First-principles data

At the optB88-vdW+SOC level, Mg3Co4Ga (P4/mmm) shows a density of states within about 0.2 eV of the Fermi level of 1.115 states/eV per atom, a largest spin moment on one atom of 0.613 μB and a largest orbital moment on one atom, in size of 0.064 μB.
At the v2-sregTM level, hexagonal yttrium rhodium boride (YRh3B2) (P6/mmm, #191) shows a density of states within about 0.2 eV of the Fermi level of 0.406 states/eV per atom.